Calculated properties

r2SCAN ΔSCF on r2SCAN+rVV10 geometries predicts that a surface Ga atom (bonded to 4 O, and to F of the adsorbate; 1.8 Å below the adsorbate-free surface's top heavy atom) beside intact adsorbed MoF6 on hydroxylated β-Ga2O3(010) at a terminal OH coverage of 5.8 nm⁻² and a bridging OH coverage of 5.8 nm⁻² (adsorbed at an areal density of 0.73/nm²) (remark: its lab check passed, but had no case like this; its calibration, in a metal, may not carry over; at best metastable, as a reacted form is lower; a bond of the surface opens) has a core-level Ga 2p3/2 binding energy (from the vacuum level of the adsorbate-free surface, calibrated to one measured line) of 1122.97 eV.

r2SCAN ΔSCF on r2SCAN+rVV10 geometries gives a surface Ga atom (bonded to 3 N, and to Cl of the adsorbate; 0.1 Å below the adsorbate-free surface's top heavy atom; Ga-N 1.89 to 1.99 Å, Ga-adsorbate Cl 2.25 Å; one of 2 alike) beside intact adsorbed TaCl5 on bare GaN(10-10) (coverage 1.01 per nm²) (remark: its lab check passed, but had no case like this; partly dissociated, with a bond stretched by over 18%; its calibration, in a metal, may not carry over) a core-level Ga 2p3/2 binding energy (from the vacuum level of the adsorbate-free surface, calibrated to one measured line) of 1122.50 eV.

r2SCAN ΔSCF on r2SCAN+rVV10 geometries gives a surface Ga atom (bonded to 4 O; 4.7 Å below the adsorbate-free surface's top heavy atom) beside the adsorbed product of the step O-Sn(OMe)3* + H2O → O-Sn(OH)(OMe)2* + MeOH (earlier: Sn(OMe)4 monomer binds at O-H and loses OMe as MeOH) on amorphous InGaZnO4 surface with OH at an areal density of 6.9 nm⁻² (adsorbed at an areal density of 0.86/nm²) (remark: its lab check passed, but had no case like this; one small patch, and a learned potential made the glass; the surface is metastable, as it has a lower form; its calibration, in a metal, may not carry over; the product may have lower forms) a core-level Ga 2p3/2 binding energy (from the vacuum level of the adsorbate-free surface, calibrated to one measured line) of 1121.66 eV.